Simulation summary

* Co2 Ni2 Ti1 Zn2 Zr1 [P-4m2, tetragonal]: r2SCAN ρ 8.159 g/cc, avg. NN distance r_NN 2.537 Å, mean interatomic distance between titanium and its 12 nearest neighbouring atoms 2.614 Å, mean interatomic distance between zirconium and its 12 nearest neighbouring atoms 2.693 Å
* Al3 In2 Pd1 Y3(10-10) surface [P-62m, hexagonal], 18.5 Å thick film: HSE06 density of states within about 0.2 eV of the Fermi energy 0.394 states/eV per atom
* Al1 Cr5 [Cmmm, orthorhombic], substitutional Si on the Al site, 1/4 substitution: HSE06 (remark: doubtful: the moment doesn't fit the electron count, so bands are partly filled on this k-mesh) total spin magnetic moment of the cell 12.25 Bohr magnetons, max. atomic spin moment m_s 3.206 Bohr magnetons
* Cu1 In1 O3 [R3m, rhombohedral]: HSE06 (remark: doubtful: it includes the strain energy of another functional's geometry) heat of formation -0.85 eV atom⁻¹
* Ga3 In3 Se5 Te1 [P3m1, trigonal], neutral Ga-site vacancy (site 1 of 3), relative to the pure elements, supercell of 48 atoms: LDA (remark: doubtful: it includes the strain energy of another functional's geometry) defect formation enthalpy ΔH_f 2.04 eV
* Al3 Nb1 Pt12 [P4/mmm, tetragonal], substitutional Cd on the Al site (site 2 of 2), 1/6 substitution: HSE06 density of states within about 0.4 eV of the Fermi energy 0.401 states/eV per atom
* Fe2Ti3O8 [C2/m]: PBEsol+DMFT largest local d moment surviving at long times in the paramagnet 3.813 Bohr magnetons, largest instantaneous d-shell magnetic moment 3.845 Bohr magnetons
* Hf1 Ir6 Si4 [P-6m2, hexagonal], neutral Hf on the Ir site (11-fold site), calculated in a cell of 33 atoms: vdW-DF-cx density of states within about 0.4 eV of the Fermi energy 0.372 states/eV per atom
* Y3RhIn2Al3 [P-62m], (10-10) surface, 6.2 Å film: MGGAC work function φ 3.46 eV
* Au2 Nb1 [P6/mmm, hexagonal]: r²SCAN+D3(BJ) density of states within about 0.4 eV of the Fermi energy 0.333 states/eV per atom
* F1 Ge1 Sr1, (11-20) thin film, around 8 Å in thickness, indices relative to the ordered structure's axes: HSE06 calculated bandgap 0.78 eV
* Zr6VGa2, (10-10) film, about 13 Å thick (on the ordered crystal's own axes), with In for the outermost Ga: HISS density of states within about 0.2 eV of the Fermi energy 0.726 states/eV per atom
* Ag2 Au1 In1 [P4/mmm, tetragonal], substitutional Hg on the In site, 1/8 substitution: r²SCAN+SOC density of states within about 0.4 eV of the Fermi energy 0.304 states/eV per atom
* Rh1 Ti1, (001) thin film, t ≈ 8 Å, outermost Rh atoms replaced with Ni: HSE06 density of states within about 0.2 eV of the Fermi energy 0.442 states/eV per atom
* Ni2 Pd1 Se2 [C2/m, monoclinic], neutral Ni-site vacancy, calculated in a cell of 40 atoms: HSE06 density of states within about 0.4 eV of the Fermi energy 0.500 states/eV per atom
* Mo10 P1 Si5 [I422, tetragonal], substitutional Sb on the Si site (next to 8 Mo and 2 P), 1/15 substitution: PBEsol substitution energy E_sub 3.47 eV